Calculated properties

The (110) surface plane of Cs2CoF6 in Fm-3m (top layer 2 F, then Cs2CoF2) was studied in r²SCAN+U, where its displacement of surface fluorine atoms away from the middle of the slab equals -0.13 angstrom.